DFT results

the product complex of the gas-phase ligand exchange ReCl5 + Zn(C2H5)2 → Re(C2H5)Cl4 + Zn(C2H5)Cl, triplet by ωB97X-D3(BJ) → Cl-Zn Mayer bond order (shorter additional bond between the two reactants) 0.43, Cl-Zn distance (longer additional bond between the two reactants) 2.51 Å, Cl-Zn Mayer bond order (longer additional bond between the two reactants) 0.33, total Hirshfeld charge on the first reactant's atoms -0.37 e, net spin population on the first reactant's atoms 1.99